| formula | case | theory | remark | N(EF) in cation plane 13 [per eV per cation] | N(EF) in cation plane 14 [per eV per cation] | N(EF) in cation plane 15 [per eV per cation] | N(EF) in cation plane 16 [per eV per cation] | N(EF) in cation plane 17 [per eV per cation] |
|---|---|---|---|---|---|---|---|---|
| short-circuited capacitor of tetragonal P4mm PbZr0.5Ti0.5O3(001) with VN(001) electrodes | 17 cation planes thick, ending in (Zr,Ti)O2, ordered alloy, rock-salt VN strained to fit the film, abrupt single-domain model, planes counted from the interface that the polarization points away from | r²SCAN+rVV10 | not checked against measurements | 0.19 | 0.016 | 0.46 | 0.017 | 0.19 |
| short-circuited capacitor of tetragonal P4mm BaTiO3 (001) between a SrO-terminated SrRuO3(001) bottom electrode and a Pd(001) top electrode | 17 cation planes ending in TiO2, cubic perovskite SrRuO3 and fcc Pd electrodes coherently matched to the film, abrupt single-domain model, P pointing from the top interface toward the bottom, plane 1 next to the top interface | r²SCAN+rVV10 | not checked against measurements | 0.00036 | 2.9e-05 | 0.0046 | 0.0012 | 0.069 |